Relaxed structures from a DFT study of CH3 on Se's site in free-standing monolayer 2H-MoSe2

They can include metastable forms and reference structures, such as a clean host or a free molecule. Learned potentials proposed many of the starting structures, and made any amorphous part.

A slab (CH3Mo36Se71, charge -2, net moment 1 μB), relaxed in r2SCAN+rVV10:
111
Lattice="19.822 0 0 -9.911 17.1663 0 0 0 19" pbc="T T F"
Se 0 1.915 7.24
Se -1.663 4.787 7.235
Se 1.663 4.788 7.231
Se 3.325 1.883 7.262
Se 6.612 1.895 7.305
Se 9.913 1.9 7.312
Se 13.215 1.896 7.308
Se 16.504 1.884 7.269
Se 4.957 4.765 7.29
Se 8.261 4.762 7.306
Se 11.564 4.762 7.307
Se 14.867 4.764 7.293
Se -3.305 7.642 7.288
Se 0 7.641 7.279
Se 3.306 7.642 7.286
Se 6.607 7.632 7.305
Se 9.912 7.63 7.313
Se 13.216 7.632 7.307
Se -4.955 10.5 7.312
Se -1.652 10.502 7.303
Se 1.652 10.502 7.302
Se 4.955 10.498 7.311
Se 8.257 10.496 7.324
Se 11.566 10.497 7.324
Se -6.612 13.366 7.326
Se -3.307 13.358 7.321
Se 0.001 13.357 7.313
Se 3.308 13.358 7.321
Se 6.611 13.363 7.323
Se 9.913 13.352 7.33
Se -4.976 16.21 7.325
Se -1.654 16.209 7.316
Se 1.657 16.21 7.316
Se 4.978 16.211 7.326
Se -8.342 16.26 7.426
Se 8.345 16.261 7.43
Mo -1.652 2.862 8.847
Mo 1.66 2.86 8.838
Mo 4.951 2.857 8.942
Mo 14.874 2.857 8.947
Mo -3.297 5.729 8.93
Mo 0.001 5.716 8.911
Mo 3.296 5.727 8.927
Mo -1.648 8.586 8.946
Mo 1.65 8.586 8.945
Mo 3.309 0.016 8.988
Mo 16.515 0.013 8.991
Mo 8.259 2.855 8.964
Mo 11.566 2.855 8.965
Mo 6.604 5.719 8.953
Mo 9.912 5.718 8.963
Mo 13.22 5.719 8.955
Mo -4.948 8.584 8.959
Mo 4.948 8.583 8.958
Mo 8.256 8.579 8.968
Mo 11.567 8.579 8.969
Mo -6.595 11.449 8.978
Mo -3.299 11.445 8.969
Mo 0.001 11.447 8.963
Mo 3.299 11.444 8.968
Mo 6.595 11.448 8.976
Mo 9.912 11.441 8.983
Mo -4.954 14.307 8.983
Mo -1.649 14.304 8.973
Mo 1.65 14.304 8.973
Mo 4.956 14.306 8.983
Mo 8.263 14.252 9.002
Mo 11.557 14.257 9.004
Mo -3.306 17.16 8.971
Mo 0.001 17.162 8.971
Mo 3.309 17.16 8.973
Mo 0.001 0.267 9.146
Se 3.254 1.937 10.595
Se 6.591 1.911 10.616
Se 9.912 1.907 10.622
Se 13.233 1.91 10.618
Se 16.572 1.935 10.6
Se -1.623 4.724 10.563
Se 1.623 4.715 10.559
Se 4.935 4.766 10.593
Se 8.252 4.766 10.615
Se 11.571 4.766 10.616
Se 14.888 4.767 10.596
Se -3.288 7.616 10.604
Se 0.001 7.606 10.586
Se 3.289 7.614 10.602
Se 6.597 7.621 10.614
Se 9.911 7.624 10.621
Se 13.226 7.622 10.616
Se -4.945 10.483 10.625
Se -1.646 10.48 10.616
Se 1.647 10.48 10.616
Se 4.945 10.481 10.624
Se 8.251 10.482 10.628
Se 11.571 10.482 10.629
Se -3.297 13.349 10.631
Se 0.001 13.347 10.627
Se 3.299 13.348 10.63
Se -8.259 16.203 10.642
Se -4.959 16.222 10.639
Se -1.653 16.213 10.627
Se 1.654 16.213 10.628
Se 4.96 16.22 10.64
Se 8.26 16.196 10.639
Se -6.593 13.344 10.651
Se 6.593 13.341 10.651
Se 9.911 13.332 10.662
C -0.007 1.455 11.148
H -0.06 2.54 11.093
H 0.9 1.22 11.716
H 18.973 1.131 11.769

A slab (CH3Mo36Se71, charge -2, net moment 1 μB), relaxed in r2SCAN+rVV10:
111
Lattice="19.822 0 0 -9.911 17.1663 0 0 0 19" pbc="T T F"
Se 16.505 1.906 7.095
Se -1.64 4.8 7.125
Se 14.867 4.766 7.145
Se 9.911 13.352 7.148
Se -8.228 16.207 7.128
Se 4.948 16.206 7.14
Se 8.253 16.2 7.097
Se 0.029 1.923 7.156
Se 6.589 1.905 7.194
Se 9.904 1.904 7.174
Se 13.21 1.903 7.151
Se 4.941 4.76 7.206
Se 8.247 4.762 7.188
Se 11.556 4.763 7.164
Se -3.298 7.643 7.15
Se 0.013 7.621 7.179
Se 3.293 7.61 7.198
Se 6.596 7.621 7.189
Se 9.904 7.625 7.171
Se 13.215 7.629 7.158
Se -4.95 10.494 7.157
Se -1.644 10.493 7.164
Se 1.653 10.486 7.177
Se 4.95 10.483 7.176
Se 8.252 10.486 7.166
Se 11.563 10.49 7.159
Se -6.593 13.35 7.152
Se 3.299 13.345 7.163
Se 6.602 13.347 7.152
Se -3.297 13.355 7.164
Se 0.001 13.35 7.167
Se -4.954 16.225 7.178
Se -1.653 16.213 7.175
Se 1.646 16.209 7.162
Se 3.233 1.936 7.282
Se 1.642 4.689 7.283
Mo 18.159 2.864 8.707
Mo 9.907 17.156 8.711
Mo 16.524 0.002 8.773
Mo 14.877 2.85 8.791
Mo 8.261 2.85 8.841
Mo 11.568 2.855 8.82
Mo -3.306 5.731 8.791
Mo -0.022 5.734 8.848
Mo 9.912 5.718 8.829
Mo 13.217 5.718 8.808
Mo -4.952 8.586 8.811
Mo -1.648 8.59 8.82
Mo 1.647 8.59 8.843
Mo 4.948 8.587 8.843
Mo 8.257 8.584 8.83
Mo 11.564 8.583 8.817
Mo -6.602 11.445 8.812
Mo -3.299 11.446 8.817
Mo 0.001 11.448 8.826
Mo 3.302 11.448 8.829
Mo 6.605 11.45 8.821
Mo 9.909 11.447 8.81
Mo -8.252 14.3 8.795
Mo -4.947 14.304 8.82
Mo -1.647 14.302 8.825
Mo 1.652 14.304 8.821
Mo 4.953 14.306 8.808
Mo 8.255 14.317 8.793
Mo -6.605 17.141 8.847
Mo -3.298 17.156 8.84
Mo 0.004 17.161 8.827
Mo 3.305 17.162 8.807
Mo 4.974 2.872 8.872
Mo 3.322 5.727 8.876
Mo 6.602 5.718 8.852
Mo 1.515 2.779 9.03
Se 16.596 1.901 10.433
Se -1.671 4.733 10.443
Se 14.88 4.755 10.448
Se -8.297 16.217 10.446
Se 4.977 16.224 10.448
Se 8.29 16.279 10.435
Se 3.335 1.873 10.523
Se 6.623 1.892 10.509
Se 9.926 1.901 10.485
Se 13.242 1.902 10.464
Se 1.635 4.804 10.527
Se 4.962 4.769 10.529
Se 8.269 4.764 10.494
Se 11.576 4.763 10.474
Se -3.303 7.622 10.465
Se -0.015 7.639 10.496
Se 3.298 7.646 10.511
Se 6.609 7.637 10.495
Se 9.917 7.631 10.479
Se 13.221 7.625 10.466
Se -4.955 10.49 10.469
Se -1.654 10.492 10.478
Se 1.65 10.502 10.49
Se 4.958 10.504 10.487
Se 8.262 10.502 10.476
Se 11.563 10.497 10.467
Se -3.302 13.347 10.477
Se -6.612 13.355 10.467
Se 0.005 13.353 10.482
Se 3.311 13.361 10.477
Se 6.617 13.375 10.465
Se 9.907 13.368 10.451
Se -4.952 16.194 10.495
Se -1.641 16.203 10.489
Se 1.665 16.212 10.476
C 0.539 2.216 11.079
H 0.344 1.152 11.175
H -0.421 2.705 11.222
H 1.194 2.513 11.905

A slab (CH3Mo36Se71, charge -2, net moment 3 μB), relaxed in r2SCAN+rVV10:
111
Lattice="19.822 0 0 -9.911 17.1663 0 0 0 19" pbc="T T F"
Se 6.592 1.904 7.438
Se 9.902 1.903 7.423
Se 13.201 1.903 7.403
Se 16.491 1.902 7.361
Se -1.647 4.805 7.383
Se 4.944 4.761 7.441
Se 8.25 4.763 7.428
Se 11.558 4.764 7.414
Se 14.868 4.769 7.407
Se -3.302 7.64 7.413
Se 0.006 7.62 7.437
Se 3.294 7.616 7.438
Se 6.599 7.622 7.428
Se 9.908 7.626 7.418
Se 13.215 7.631 7.414
Se -4.952 10.491 7.419
Se -1.65 10.489 7.426
Se 1.648 10.483 7.43
Se 4.948 10.483 7.423
Se 8.254 10.486 7.414
Se 11.565 10.488 7.414
Se -6.596 13.346 7.413
Se -0.004 13.348 7.426
Se 3.295 13.345 7.418
Se 6.597 13.34 7.403
Se 9.914 13.35 7.407
Se -3.303 13.352 7.427
Se -8.225 16.197 7.383
Se -4.96 16.221 7.437
Se -1.659 16.211 7.43
Se 1.643 16.207 7.418
Se 4.95 16.208 7.409
Se 8.242 16.19 7.362
Se 0.007 1.91 7.465
Se 3.26 1.922 7.491
Se 1.644 4.721 7.491
Mo 16.525 0.002 9.047
Mo 14.861 2.849 9.048
Mo 18.122 2.89 8.982
Mo 8.247 14.304 9.048
Mo 9.912 17.108 8.982
Mo 13.21 0 9.064
Mo 4.957 2.864 9.105
Mo 8.256 2.855 9.083
Mo 11.563 2.857 9.069
Mo -3.301 5.732 9.057
Mo -0.006 5.721 9.101
Mo 3.308 5.72 9.105
Mo 6.603 5.718 9.087
Mo 9.911 5.719 9.073
Mo 13.213 5.72 9.063
Mo -4.954 8.583 9.071
Mo -1.654 8.582 9.081
Mo 1.649 8.583 9.091
Mo 4.95 8.581 9.083
Mo 8.258 8.583 9.073
Mo 11.562 8.582 9.068
Mo -6.606 11.444 9.071
Mo -3.304 11.443 9.078
Mo -0.001 11.443 9.083
Mo 3.3 11.443 9.078
Mo 6.605 11.445 9.069
Mo 9.91 11.442 9.063
Mo -8.248 14.301 9.057
Mo -4.957 14.303 9.081
Mo -1.652 14.303 9.083
Mo 1.649 14.303 9.076
Mo 4.954 14.299 9.064
Mo -6.61 17.16 9.101
Mo -3.304 17.162 9.091
Mo -0.002 17.162 9.078
Mo 1.605 2.833 9.204
Se 6.615 1.902 10.747
Se 9.918 1.905 10.73
Se 13.223 1.905 10.718
Se 16.543 1.907 10.699
Se -1.665 4.739 10.713
Se 8.263 4.767 10.733
Se 11.568 4.765 10.722
Se 14.871 4.759 10.704
Se -3.308 7.622 10.728
Se -0.008 7.633 10.746
Se 3.304 7.637 10.747
Se 6.61 7.632 10.733
Se 9.913 7.629 10.724
Se 13.214 7.625 10.721
Se -4.958 10.488 10.728
Se -1.656 10.489 10.735
Se 1.651 10.493 10.739
Se 4.958 10.495 10.73
Se 8.259 10.495 10.722
Se 11.559 10.49 10.721
Se -6.615 13.35 10.728
Se -3.306 13.347 10.735
Se 0.002 13.351 10.735
Se 3.307 13.355 10.728
Se 6.611 13.357 10.718
Se 9.906 13.358 10.704
Se -8.29 16.214 10.713
Se -4.955 16.202 10.746
Se -1.649 16.209 10.739
Se 1.657 16.212 10.728
Se 4.966 16.217 10.707
Se 8.272 16.232 10.699
Se 3.333 1.896 10.769
Se 1.658 4.798 10.769
Se 4.963 4.772 10.757
H -0.589 1.565 10.871
C 0.35 2.109 11.015
H 0.963 1.455 11.639
H 0.087 2.967 11.638

A slab (CH3Mo36Se71, charge -2, net moment 1 μB), relaxed in r2SCAN+rVV10:
111
Lattice="19.822 0 0 -9.911 17.1663 0 0 0 19" pbc="T T F"
Se 0.01 1.899 7.245
Se 3.329 1.902 7.236
Se -8.244 16.188 7.235
Se 6.621 1.898 7.291
Se 9.919 1.898 7.314
Se 13.229 1.9 7.327
Se 1.642 4.791 7.27
Se 4.954 4.767 7.295
Se 8.262 4.762 7.309
Se 11.567 4.759 7.326
Se 14.867 4.764 7.332
Se -3.294 7.616 7.326
Se -0.011 7.607 7.329
Se 3.296 7.632 7.31
Se 6.603 7.629 7.31
Se 9.913 7.625 7.315
Se 13.222 7.625 7.326
Se -4.947 10.483 7.314
Se -1.647 10.48 7.323
Se 1.648 10.484 7.319
Se 4.95 10.489 7.315
Se 8.255 10.489 7.309
Se 11.567 10.486 7.308
Se -6.596 13.339 7.29
Se -3.293 13.342 7.305
Se 0.006 13.344 7.315
Se 9.909 13.349 7.294
Se 3.304 13.352 7.319
Se 6.597 13.35 7.308
Se -4.944 16.202 7.282
Se -1.641 16.203 7.305
Se 1.66 16.208 7.323
Se 4.965 16.228 7.328
Se 8.231 16.204 7.268
Se 16.603 1.953 7.431
Se -1.652 4.668 7.431
Mo 1.66 2.86 8.847
Mo 9.912 17.155 8.844
Mo 4.959 2.848 8.932
Mo 3.298 5.714 8.949
Mo -8.248 14.305 8.931
Mo -4.95 14.302 8.948
Mo 8.26 14.308 8.946
Mo -6.611 17.164 8.914
Mo -3.301 17.158 8.949
Mo 11.562 2.844 8.98
Mo 8.257 2.85 8.961
Mo 14.825 2.887 9.006
Mo 0.016 5.713 8.993
Mo 6.604 5.716 8.958
Mo 9.907 5.717 8.971
Mo 13.212 5.72 8.985
Mo 16.471 5.74 9.005
Mo -4.944 8.587 8.979
Mo -1.649 8.579 8.986
Mo 1.646 8.578 8.975
Mo 4.95 8.58 8.968
Mo 8.257 8.581 8.966
Mo 11.562 8.584 8.97
Mo -6.602 11.446 8.961
Mo -3.3 11.444 8.971
Mo 0.002 11.442 8.976
Mo 3.302 11.442 8.973
Mo 6.604 11.445 8.967
Mo 9.912 11.445 8.957
Mo -1.648 14.3 8.966
Mo 1.651 14.299 8.976
Mo 4.953 14.307 8.974
Mo -0.001 17.158 8.971
Mo 3.306 17.161 8.985
Mo 6.62 17.15 8.992
Mo -1.419 2.725 9.15
Se 3.251 1.901 10.565
Se 6.59 1.897 10.606
Se 9.9 1.898 10.627
Se 16.509 1.91 10.642
Se 1.651 4.704 10.602
Se 4.946 4.747 10.599
Se -1.664 4.773 10.642
Se 8.249 4.759 10.618
Se 11.552 4.762 10.631
Se 0.006 7.618 10.642
Se 3.299 7.609 10.621
Se 6.603 7.62 10.619
Se 9.908 7.628 10.623
Se 13.212 7.637 10.631
Se -4.957 10.5 10.626
Se -1.651 10.493 10.633
Se 1.652 10.485 10.631
Se 4.956 10.487 10.625
Se 8.262 10.495 10.618
Se 11.563 10.5 10.617
Se -0.003 13.349 10.63
Se 3.306 13.349 10.63
Se -6.61 13.367 10.606
Se -3.308 13.357 10.619
Se 6.62 13.361 10.619
Se 9.921 13.367 10.596
Se -4.974 16.219 10.59
Se -1.662 16.209 10.619
Se 1.647 16.205 10.633
Se 4.966 16.207 10.642
Se 8.312 16.238 10.599
Se -8.286 16.258 10.565
Se 13.201 1.895 10.654
Se 14.85 4.775 10.664
Se -3.304 7.643 10.653
H 0.558 1.613 11.098
C -0.395 2.133 11.156
H 18.761 1.488 11.739
H -0.226 3.027 11.765

A slab (CH3Mo36Se71, net moment 1 μB), relaxed in r2SCAN+rVV10:
111
Lattice="19.822 0 0 -9.911 17.1663 0 0 0 19" pbc="T T F"
Se 0 1.906 6.23
Se 3.309 1.901 6.403
Se 16.506 1.903 6.392
Se -1.657 4.782 6.388
Se 1.654 4.788 6.383
Se 4.961 4.768 6.442
Se 14.863 4.769 6.445
Se -3.308 7.634 6.45
Se -0.001 7.644 6.435
Se 9.912 13.345 6.441
Se -8.251 16.209 6.403
Se -4.941 16.203 6.434
Se 4.941 16.204 6.435
Se 8.242 16.201 6.387
Se 6.608 1.908 6.455
Se 9.91 1.907 6.469
Se 13.208 1.907 6.45
Se 8.258 4.767 6.471
Se 11.56 4.769 6.469
Se 3.304 7.631 6.454
Se 6.608 7.631 6.468
Se 9.911 7.628 6.475
Se 13.211 7.63 6.469
Se -4.957 10.489 6.469
Se -1.656 10.494 6.462
Se 1.651 10.497 6.459
Se 4.956 10.489 6.467
Se 8.256 10.487 6.468
Se 11.563 10.49 6.47
Se -6.609 13.349 6.455
Se 3.297 13.348 6.46
Se 6.606 13.349 6.455
Se -3.303 13.351 6.464
Se -0.001 13.351 6.466
Se -1.652 16.212 6.465
Se 1.646 16.213 6.463
Mo -0.019 0.088 7.996
Mo -1.575 2.82 7.987
Mo 1.564 2.836 7.993
Mo 6.596 0.001 8.112
Mo 9.908 -0.001 8.124
Mo 13.221 0.002 8.109
Mo 16.529 0.001 8.06
Mo 4.932 2.86 8.09
Mo 8.253 2.857 8.124
Mo 11.569 2.859 8.123
Mo 14.885 2.851 8.087
Mo -3.287 5.709 8.086
Mo 0.002 5.706 8.058
Mo 3.289 5.698 8.086
Mo 6.598 5.721 8.119
Mo 9.909 5.719 8.13
Mo 13.221 5.718 8.119
Mo -4.953 8.576 8.122
Mo -1.652 8.577 8.107
Mo 1.647 8.583 8.107
Mo 4.95 8.577 8.121
Mo 8.258 8.583 8.13
Mo 11.563 8.584 8.13
Mo -6.607 11.449 8.123
Mo -3.306 11.445 8.123
Mo -0.002 11.441 8.121
Mo 3.303 11.444 8.122
Mo 6.608 11.45 8.122
Mo 9.907 11.451 8.119
Mo -4.962 14.312 8.111
Mo -1.652 14.304 8.123
Mo 1.652 14.306 8.122
Mo 4.953 14.309 8.108
Mo 8.274 14.327 8.087
Mo 11.548 14.324 8.09
Mo -6.604 17.162 8.069
C 0.009 1.899 9.085
Se 3.201 1.914 9.704
Se 16.618 1.912 9.703
Se -1.608 4.681 9.704
Se 1.607 4.69 9.713
Se 0 7.593 9.746
Se 4.985 16.228 9.749
Se -8.314 16.294 9.705
Se 8.304 16.288 9.714
Se 6.573 1.91 9.766
Se 9.911 1.906 9.781
Se 13.245 1.907 9.766
Se 4.928 4.753 9.758
Se 8.247 4.764 9.782
Se 11.572 4.765 9.782
Se 14.896 4.75 9.753
Se -3.289 7.602 9.765
Se 3.285 7.6 9.76
Se 6.598 7.625 9.782
Se 9.911 7.628 9.788
Se 13.221 7.622 9.782
Se -4.956 10.488 9.78
Se -1.653 10.479 9.775
Se 1.65 10.482 9.776
Se 4.955 10.489 9.778
Se 8.257 10.499 9.782
Se 11.56 10.501 9.781
Se 0 13.35 9.78
Se -6.628 13.378 9.765
Se -3.313 13.358 9.776
Se 3.309 13.356 9.776
Se 6.624 13.38 9.76
Se 9.909 13.38 9.76
Se -4.98 16.225 9.761
Se -1.663 16.216 9.776
Se 1.661 16.218 9.775
H 0.007 1.904 10.175
H 0.425 0.663 12.348
H 0.09 1.175 12.77

A slab (CH3Mo36Se71, net moment 1 μB), relaxed in HSE06:
111
Lattice="19.6876 0 0 -9.8438 17.05 0 0 0 19" pbc="T T F"
Se -0.002 1.894 6.062
Se 3.286 1.888 6.229
Se 16.394 1.889 6.207
Se -1.645 4.748 6.205
Se 1.645 4.758 6.194
Se -8.197 16.099 6.229
Se -4.906 16.092 6.25
Se 8.185 16.086 6.195
Se 6.564 1.894 6.272
Se 9.844 1.894 6.284
Se 13.119 1.893 6.265
Se 4.931 4.736 6.256
Se 8.206 4.734 6.286
Se 11.483 4.735 6.284
Se 14.762 4.736 6.262
Se -3.285 7.581 6.265
Se -0.001 7.591 6.251
Se 3.285 7.577 6.269
Se 6.566 7.578 6.282
Se 9.846 7.575 6.289
Se 13.124 7.577 6.284
Se -4.923 10.417 6.284
Se -1.643 10.422 6.278
Se 1.641 10.424 6.274
Se 4.924 10.417 6.281
Se 8.203 10.414 6.282
Se 11.486 10.416 6.286
Se -6.563 13.258 6.273
Se -3.281 13.259 6.282
Se -0.001 13.26 6.281
Se 3.277 13.256 6.274
Se 6.564 13.256 6.27
Se 9.847 13.251 6.257
Se -1.64 16.101 6.282
Se 1.636 16.102 6.278
Se 4.909 16.094 6.251
Mo -0.036 0.081 7.811
Mo -1.574 2.803 7.799
Mo 1.551 2.831 7.81
Mo 6.551 -0.001 7.922
Mo 9.843 0 7.932
Mo 13.131 0.003 7.916
Mo 4.903 2.846 7.901
Mo 8.199 2.837 7.932
Mo 11.492 2.839 7.931
Mo 14.785 2.83 7.895
Mo -3.263 5.669 7.895
Mo 0.011 5.664 7.867
Mo 3.269 5.654 7.894
Mo 6.555 5.681 7.927
Mo 9.845 5.68 7.938
Mo 13.131 5.678 7.927
Mo -4.917 8.517 7.931
Mo -1.641 8.516 7.915
Mo 1.638 8.522 7.914
Mo 4.921 8.518 7.928
Mo 8.204 8.523 7.937
Mo 11.486 8.523 7.938
Mo -6.562 11.37 7.932
Mo -3.283 11.365 7.932
Mo 0 11.363 7.928
Mo 3.281 11.365 7.928
Mo 6.566 11.368 7.928
Mo 9.841 11.371 7.927
Mo -4.928 14.217 7.922
Mo -1.641 14.207 7.932
Mo 1.642 14.207 7.929
Mo 4.921 14.21 7.915
Mo 8.221 14.23 7.895
Mo 11.469 14.22 7.901
Mo -6.551 17.042 7.883
Mo 6.582 17.047 7.868
C 0.019 1.881 8.894
Se 3.187 1.903 9.506
Se 16.501 1.896 9.505
Se -1.596 4.652 9.506
Se 1.6 4.665 9.524
Se 0.001 7.541 9.546
Se 4.952 16.117 9.547
Se -8.258 16.178 9.507
Se 8.243 16.17 9.525
Se 6.532 1.897 9.568
Se 9.846 1.893 9.582
Se 13.156 1.893 9.567
Se 4.899 4.724 9.562
Se 8.195 4.731 9.582
Se 11.494 4.731 9.583
Se 14.795 4.718 9.554
Se -3.266 7.549 9.567
Se 3.267 7.547 9.558
Se 6.556 7.572 9.582
Se 9.845 7.575 9.588
Se 13.133 7.569 9.583
Se -4.921 10.416 9.582
Se -1.639 10.407 9.575
Se 1.641 10.409 9.575
Se 4.923 10.417 9.577
Se 8.203 10.425 9.582
Se 11.483 10.426 9.582
Se -6.582 13.284 9.568
Se -3.289 13.265 9.577
Se 0.002 13.258 9.58
Se 3.289 13.264 9.575
Se 6.58 13.286 9.559
Se 9.842 13.284 9.562
Se -4.942 16.113 9.568
Se -1.649 16.106 9.577
Se 1.651 16.106 9.575
H 0.022 1.881 9.983
H 0.451 0.738 12.593
H 0.082 1.285 12.938

A slab (CH3Mo36Se71, charge +1), relaxed in HSE06:
111
Lattice="19.6876 0 0 -9.8438 17.05 0 0 0 19" pbc="T T F"
Se -0.003 1.886 7.508
Se 3.265 1.899 7.531
Se 6.561 1.896 7.519
Se 9.85 1.896 7.517
Se 13.14 1.898 7.525
Se -1.635 4.715 7.538
Se 1.642 4.71 7.531
Se 4.925 4.731 7.519
Se 8.208 4.734 7.517
Se 11.491 4.735 7.519
Se 14.774 4.732 7.526
Se -3.275 7.567 7.523
Se 0.008 7.571 7.518
Se 3.288 7.566 7.519
Se 6.569 7.573 7.517
Se 9.849 7.574 7.516
Se 13.13 7.573 7.518
Se -4.918 10.416 7.515
Se -1.634 10.415 7.515
Se 1.651 10.415 7.515
Se 4.932 10.415 7.517
Se 8.211 10.416 7.519
Se 11.488 10.416 7.518
Se -6.563 13.262 7.523
Se -3.276 13.26 7.515
Se 0.01 13.26 7.513
Se 3.296 13.262 7.518
Se 6.578 13.263 7.526
Se 9.85 13.26 7.526
Se -8.213 16.108 7.538
Se -4.919 16.103 7.518
Se -1.634 16.104 7.515
Se 1.654 16.105 7.518
Se 4.942 16.108 7.527
Se 16.437 1.909 7.551
Se 8.236 16.113 7.552
Mo 0.026 0.038 9.204
Mo 3.284 -0.002 9.174
Mo 6.567 0 9.167
Mo 9.852 0.001 9.166
Mo 13.138 0.001 9.173
Mo 16.424 0.004 9.187
Mo -1.589 2.836 9.204
Mo 1.599 2.811 9.182
Mo 4.918 2.842 9.174
Mo 8.206 2.841 9.167
Mo 11.491 2.842 9.17
Mo 14.775 2.847 9.186
Mo -3.278 5.676 9.183
Mo 0.006 5.677 9.174
Mo 3.286 5.671 9.173
Mo 6.566 5.679 9.169
Mo 9.848 5.681 9.168
Mo 13.131 5.681 9.173
Mo -4.918 8.521 9.168
Mo -1.633 8.52 9.168
Mo 1.649 8.519 9.167
Mo 4.928 8.519 9.167
Mo 8.209 8.52 9.168
Mo 11.489 8.521 9.168
Mo -6.558 11.363 9.168
Mo -3.275 11.364 9.164
Mo 0.009 11.364 9.163
Mo 3.292 11.364 9.166
Mo 6.572 11.363 9.171
Mo 9.851 11.363 9.173
Mo -8.202 14.205 9.183
Mo -4.917 14.208 9.168
Mo -1.633 14.207 9.163
Mo 1.651 14.208 9.165
Mo 4.936 14.209 9.173
Mo 8.218 14.204 9.186
C 0.103 1.948 10.592
Se 3.277 1.891 10.824
Se 6.566 1.893 10.819
Se 9.847 1.893 10.818
Se 13.124 1.894 10.826
Se 16.4 1.891 10.835
Se 1.641 4.725 10.824
Se 4.929 4.734 10.824
Se 8.208 4.734 10.819
Se 11.486 4.736 10.821
Se 14.763 4.741 10.835
Se -1.63 4.764 10.835
Se -3.277 7.584 10.821
Se 0.01 7.58 10.82
Se 3.288 7.572 10.819
Se 6.568 7.574 10.819
Se 9.849 7.574 10.82
Se 13.129 7.578 10.821
Se -4.915 10.417 10.817
Se -1.633 10.419 10.815
Se 1.649 10.417 10.815
Se 4.928 10.413 10.818
Se 8.209 10.411 10.822
Se 11.492 10.413 10.821
Se 9.853 13.247 10.835
Se -6.549 13.252 10.821
Se -3.272 13.259 10.815
Se 0.008 13.259 10.814
Se 3.289 13.258 10.818
Se 6.567 13.251 10.826
Se -8.167 16.088 10.835
Se -4.909 16.1 10.82
Se -1.633 16.101 10.815
Se 1.647 16.101 10.817
Se 4.927 16.099 10.829
Se 8.203 16.09 10.835
H -0.035 0.867 10.938
H -0.905 2.364 10.937
H 0.641 2.261 11.492

A slab (CH3Mo36Se71, net moment 1 μB), relaxed in HSE06:
111
Lattice="19.6876 0 0 -9.8438 17.05 0 0 0 19" pbc="T T F"
Se 3.316 1.88 7.371
Se 6.574 1.896 7.412
Se 9.845 1.899 7.424
Se 13.125 1.899 7.434
Se 4.928 4.748 7.407
Se 8.21 4.745 7.418
Se 11.489 4.744 7.431
Se 14.771 4.742 7.444
Se 1.64 4.801 7.373
Se -0.013 7.582 7.439
Se 3.284 7.61 7.414
Se 6.566 7.596 7.42
Se 9.847 7.59 7.431
Se 13.127 7.585 7.442
Se -4.926 10.423 7.447
Se -1.649 10.423 7.442
Se 1.634 10.431 7.432
Se 4.924 10.441 7.43
Se 8.205 10.436 7.438
Se 11.481 10.431 7.445
Se -3.291 13.265 7.441
Se -0.007 13.267 7.435
Se 3.28 13.272 7.436
Se 6.569 13.283 7.45
Se -4.937 16.104 7.438
Se -1.646 16.105 7.429
Se 1.638 16.108 7.432
Se 4.923 16.11 7.443
Se 0.008 1.906 7.459
Se 16.421 1.9 7.471
Se -1.641 4.695 7.478
Se -3.281 7.568 7.452
Se -6.578 13.273 7.451
Se 9.837 13.277 7.455
Se -8.251 16.124 7.479
Se 8.225 16.134 7.483
Mo 1.703 2.896 8.962
Mo 3.286 5.709 9.049
Mo 3.265 0.008 9.086
Mo 6.558 0.011 9.075
Mo 9.838 0.007 9.078
Mo 13.119 0.005 9.087
Mo 16.391 0.004 9.11
Mo 4.928 2.844 9.051
Mo 8.202 2.849 9.069
Mo 11.479 2.847 9.079
Mo 14.752 2.85 9.094
Mo -0.002 5.687 9.09
Mo 6.566 5.694 9.062
Mo 9.843 5.691 9.076
Mo 13.124 5.689 9.09
Mo 16.407 5.673 9.107
Mo -4.923 8.527 9.096
Mo -1.643 8.531 9.095
Mo 1.64 8.534 9.078
Mo 4.924 8.541 9.072
Mo 8.203 8.535 9.079
Mo 11.483 8.532 9.089
Mo -6.567 11.373 9.096
Mo -3.286 11.373 9.094
Mo -0.005 11.374 9.087
Mo 3.278 11.376 9.082
Mo 6.562 11.379 9.088
Mo 9.841 11.377 9.098
Mo -4.928 14.217 9.093
Mo -1.647 14.216 9.085
Mo 1.634 14.215 9.084
Mo 4.916 14.217 9.094
Mo 8.204 14.219 9.114
Mo 11.471 14.215 9.112
Mo -0.017 0.058 9.154
Mo 18.067 2.789 9.151
Se 3.254 1.928 10.698
Se 6.555 1.91 10.717
Se 9.834 1.903 10.725
Se 13.107 1.9 10.736
Se 1.658 4.739 10.698
Se 4.92 4.743 10.697
Se 8.197 4.744 10.719
Se 11.476 4.741 10.731
Se 14.755 4.74 10.749
Se -3.28 7.578 10.747
Se 0.005 7.584 10.737
Se 3.286 7.584 10.718
Se 6.559 7.581 10.72
Se 9.838 7.581 10.731
Se 13.12 7.581 10.741
Se -4.924 10.423 10.744
Se -1.642 10.427 10.742
Se 1.639 10.424 10.732
Se 4.918 10.425 10.731
Se 8.197 10.421 10.738
Se 11.481 10.422 10.744
Se -6.56 13.265 10.749
Se -3.284 13.271 10.741
Se -0.006 13.269 10.735
Se 3.271 13.265 10.737
Se 6.551 13.264 10.747
Se -4.925 16.121 10.732
Se -1.648 16.115 10.728
Se 1.629 16.11 10.732
Se 4.901 16.104 10.75
H 0.444 1.078 10.773
C -0.356 1.882 10.781
Se 16.358 1.896 10.754
Se -1.626 4.724 10.753
Se 9.838 13.259 10.762
Se -8.185 16.102 10.76
Se 8.181 16.107 10.766
H 0.288 2.683 11.148
H 18.719 1.571 11.629
